Simulation summary

crystal; symmetry; system; theory; remark; result
In₂O₃ in the Ia-3 structure with 3.12% substitution of In by B (9.5×10²⁰ cm⁻³); -; periodic supercell, dopant charge state q = 0, site next to 6 O, undoped r2SCAN cell parameters, site point group 1, SOC not included; DFT (r2SCAN); "not checked against measurements; another form is close in energy, and other methods may prefer it"; "conduction band velocity renormalization v/v_undoped at the nominal Fermi level for one electron per dopant (corrected for Brillouin-zone folding) 0.97; conduction-band unfolding weight at the nominal Fermi energy for one electron per impurity 92 %; site-projected CB weight on B (at the filling level for 1 electron/dopant) 0.3 %; pre-doping CB weight on the replaced atom at EF for 1 e⁻ per dopant 1.7 %"
non-crystalline As₂Se₃; -; one CO2 molecule, diffusion bottleneck in a single cell, its center 1.16 Å from the closest atom of the guest-free glass, closest contact d(O–As) = 2.84 Å; r²SCAN+rVV10; "not checked against measurements; a learned potential made the glass"; "gas permeation barrier, taken as the maximum insertion energy along the easiest path through the glass with respect to the free gas 0.90 eV; energy barrier for diffusion along the easiest path through the glass (highest point minus lowest-energy site) 0.98 eV; ΔE_ZPE for the barrier to permeation 0.02 eV"
C_O + H near the a-Al₂O₃/bixbyite-In₂O₃(001) interface; -; 2.5 Å inside the bixbyite In₂O₃ layer, measured from interface 1; hybrid DFT (HSE06); "one site in one model; the passivant doesn't stay bonded at the defect; its depth differs with its charge"; total spin magnetization in charge state +5 0.00 μ_B
rhombohedral LaAlO3; R-3c; Ca on La's site, net spin 2 μB at charge +1 and 1 μB at charge 0; DD-r²SCAN; such values missed their lab check; "Eem for electron capture at q = +1 (vertical, if radiative) 4.49 eV; vertical absorption energy for exciting a valence band electron to the defect at charge +1 1.75 eV"
elemental ruthenium; No. 225; tensile loading in the [210] direction, uniaxial stress state; RPBE; past the first instability in r2SCAN; σ_true (tension, ε = 20%) 31.9 GPa
amorphous Ga₂O₃ (a-Ga₂O₃); -; O atom (neighbours Ga at 1.79 Å (which has 4 O), Ga at 1.88 Å (5 O), Ga at 1.92 Å (6 O)), undefected host, quenched structure no. 5, broadening width 1 eV, energies corrected to reproduce the experimental peak in ZnO; r²SCAN with a full core hole; "such values missed their lab check; a learned potential made the glass"; "O K-edge absorption onset at a cross section of 0.25 Mb 533.04 eV; center of mass of the O K-edge XAS spectrum between 528 and 548 eV 539.20 eV; E_peak (O K-edge XAS, peak 1 of 3) 536.0 eV; O K-edge XAS peak position (peak 2 of 3) 539.2 eV; oxygen K-edge NEXAFS peak position (3rd peak out of 3) 542.4 eV"
a-InGaZnO (In:Ga:Zn = 4:1:1); -; O atom (bonded to 2 In, 1 Ga and 1 Zn at 1.86 to 2.19 Å), quenched sample no. 7, free of defects; HSE06 on r²SCAN geometries; "such values missed their lab check; a learned potential made the glass"; ¹⁷O quadrupolar coupling constant C_Q 2.92 MHz
bare alpha-Al₂O₃ (0001); -; "surface Al atom (bonded to 3 O, and to S of the adsorbate; 0.4 Å above the adsorbate-free surface's top heavy atom) beside adsorbed atomic S, coverage 0.73 × 10¹⁴ cm⁻²"; HSE06 ΔSCF on r²SCAN+rVV10 geometries; its lab check passed, but had no case like this; Al 2p3/2 binding energy shift relative to the substrate peak 0.22 eV
Hf₀.₇₅Zr₀.₂₅O₂ with the monoclinic P21/c structure and 6.25% cationic substitution by Ge; -; 0 GPa, Hf₂₃Zr₇Ge₂O₆₄ quasirandom supercell, single configuration; r²SCAN+rVV10; -; "effective coordination number around O 3.3; average first-shell bond length of O 2.107 Å"
Al3Hf; I4/mmm; free-standing 0.81 nm thick (101) film, D022 structure, 9 atomic layers, both faces Al-terminated and cut 0.90 Å above the next Al layer; DFT (r2SCAN); partly reconstructed from the ideal cut; electronic density of states at the Fermi energy, N(EF) 0.205 states/(eV atom)
4H-carborundum; -; B_Si–B_Si, 4H polytype, charge -1, C1 symmetry, local vibrational mode: the 4th highest of 5, in a phonon gap; DFT (r2SCAN); its lab check passed, but had no case like this; isotopic shift of the harmonic frequency on replacing both ¹¹B atoms of the defect with ¹⁰B 6.8 cm^-1
(001)-oriented polar orthorhombic Hf₀.₅Zr₀.₅O₂ (space group Pca2_1) between short-circuited oxygen-terminated IrO₂(100) electrodes; -; 8 cation planes thick, ordered alloy, rutile IrO2 strained to fit the film, abrupt single-domain model, polarization counted from cubic fluorite, with 1/2 O added and 1/2 H added for each outermost cation at its top interface, polarized away from the top interface; spin-polarized r²SCAN+rVV10 on geometries relaxed without spin; "not checked against measurements; the reference film became distorted at an interface; includes any change in the interface's reconstruction"; energy change from the stoichiometric interface relative to O₂ and H₂ at 0 K, uncorrected -0.85 eV per OH added
O vacancy with added NH near the interface of Al2SiO5 on GaN(0001); -; interface 1, GaN (0001) (Ga face)/amorphous Al₂SiO₅, d = 0.8 Å into the Al₂SiO₅; hybrid DFT (HSE06); "one site in one model; this method missed its lab check"; (+2/0) charge transition level above the VBM of GaN 1.15 eV
zircon-type hafnium(IV) silicate; -; Al_Si–N_O, charge +1, spin 1/2, about C1 symmetry, nucleus: N with 1 O at 1.43 Å, 1 Al at 1.94 Å and 1 Hf at 2.15 Å, part of the defect and with the most spin; r²SCAN on HSE06 geometries; this charge is never the stable one; "CQ(¹⁴N) -7.72 MHz; N↑ − N↓ in the atom's Voronoi cell 0.813 electrons"
CH₃O on Al/Cu-terminated η2-CuAl(001) (axis setting b < c < a); -; -; rev-vdW-DF2; -; "minimum adsorbate–surface O–Al distance 1.95 Å; d(C–H) in the adsorbate 1.10 Å; d(C–O) in the adsorbate 1.44 Å"
Si(SiH₃)₂(OH)-H + H2O (aqueous Si–H cleavage, H₃PO₄-assisted, Si cluster model); -; explicit solvation by 3 further H2O, 1 mol dm⁻³ etchant, direct mechanism involving no adduct, as an alternative to the lowest route found; PBE0-D3(BJ)/SMD//B3LYP-D4; this method missed its lab check; effective activation Gibbs energy at 25 °C (maximum rise above the lowest preceding minimum, reactants included) 101.7 kJ/mol
bare Rh(111); -; intact adsorbed TiI4, coverage 1.01 per nm²; r²SCAN on r²SCAN+rVV10 geometries; "partly dissociated, with a bond stretched by over 18%; at best metastable, as a reacted form is lower"; work function of the adsorbate-covered surface 4.18 eV
H_i in a-In-W-O (In:W = 5:1); -; q = +1, hydroxyl site: O coordinated by In (2.20 Å), In (2.21 Å), In (2.34 Å), next O 1.63 Å away from H; DFT (r2SCAN); "a learned potential made the glass; this method's wavenumbers just missed their lab check"; "ν_O-H (harmonic) 2907 cm^-1; O–H bond length 1.004 Å; Bader atomic charge of H 0.59 e"
ferroelectric orthorhombic hafnium dioxide; -; N_O defect, 4-fold Hf-coordinated O site, mean distance 2.18 Å, total magnetic moment 0 μB for q = +5 and 1 μB for q = +4, metastable configuration for q = +5; DD-r²SCAN; "it has rearranged away from the named sites; one charge is never the lowest (negative U); an unsure charge correction; a lower structure may be missing"; "total mass-weighted distortion ΔQ (+5/+4) 3.26 amu^½ Å; largest single-atom relaxation between charge states +5 and +4 0.17 Å"
a-SiO₂ after densification; -; reaction Si-O + NH3 → Si-NH2 + H-O of one molecule with one Si-O bond, one scissile bond of 1.64 Å selected for a low-lying transition state, with 4 O around the target Si and 2 Si around the leaving O, whose other bond is at 122° to it; PBE0-D3(BJ) on r²SCAN+rVV10 geometries; the glass is a bond-switching model; "calculated zone-center band gap of the bare supercell before adding the molecule 8.19 eV; calculated reactant-state energy gap of the cell at the Gamma point (molecule alongside) 7.91 eV; calculated Eg (Γ point, TS) 7.30 eV; calculated zone-center band gap of the reacted supercell 7.45 eV"
gaseous PdF(hfac); -; name: fluoro(hexafluoroacetylacetonato)palladium; ωB97M-V//ωB97X-D3(BJ); not checked against measurements; "vertical ionisation energy (VIE) 10.25 eV; adiabatic ionization potential 9.87 eV; electron affinity at the fixed neutral geometry 2.58 eV; adiabatic electron affinity (EA_a) 3.33 eV"
bare Pd(111); -; "C atom (in CH3; bonded to 3 H, and to Pd of the surface; one of 2 alike) of reacted InMe3 (split into CH3In (on Pd) and 2 × CH3 (on Pd)), coverage 0.95 per nm²"; PBEsol ΔSCF on r²SCAN+rVV10 geometries; "not checked against measurements; other products may be lower"; work-function-corrected C 1s BE shift (adsorbate-free surface Φ added) relative to C coordinated to 3 H and one In in trimethylindium (TMI) vapor -1.12 eV
the aqueous conversion of [Mn(C2H6O7P2)(H2O)4]⁺ (octahedral, quintet, ligand bound by 2 phosphoryl O, protonated at alcohol O and phosphoryl O ×2) to [Mn(C2H7O7P2)(OH)(H2O)3]⁺ (octahedral, quintet, ligand bound by 2 phosphoryl O, protonated at alcohol O and phosphoryl O ×3); -; "balanced by liquid water; ligand, in any protonation state: 1-hydroxyethane-1,1-diphosphonate"; LC-ωPBE-D3(BJ)/SMD//B3LYP-D4 with no outer waters; not checked against measurements; standard Gibbs free energy change at 25 °C 5.4 kJ/mol
a free-standing (011) film of 8 cation layers cut from polar orthorhombic (Pca21) Hf0.5Zr0.5O2; -; polar axis c, Hf and Zr in alternate planes, with 3 × (O replaced by NH) on each face per 37 Å² cell; r²SCAN+rVV10; "not checked against measurements; includes the effect of the field from its faces' net charge; it may have no barrier to the lower form; only metastable"; energy relative to the most stable structure found for this film 3 meV per cation